First-principles data

Calculations on Fe substituting for Co in MgLa4Co [F-43m] (1 in 4) with vdW-DF2 yield a density of states N(E) averaged over approximately EF ± 0.4 eV of 1.199 states/eV per atom.

With HSE06, we obtain for a neutral Ir vacancy in Hf2TaIr [P4/mmm] (32-atom cell, from the pure elements) (remark: doubtful: it includes the strain energy of another functional's geometry) a ΔEf of 2.39 eV.

Calculations on a substitutional Ge impurity at the Ga site (Ge_Ga) (site 3 of 3) in monoclinic FeIr6Ga5 [C2/m, no. 12] (site fraction 1/10) with r2SCAN+rVV10 yield a density of states N(E) averaged over approximately EF ± 0.4 eV of 0.544 states/eV per atom, a spin polarisation near the Fermi level of -18.65 %, a M_tot per cell of 8.541 Bohr magnetons and a maximum local spin moment of 3.357 Bohr magnetons.

With PBEsol+DMFT, we obtain for Ni substituting for Mn in L12 MnPt3 [Pm-3m] (1 in 8) a maximum PM-phase persistent d-shell moment of 3.892 Bohr magnetons and a max. instantaneous d moment of 4.006 Bohr magnetons.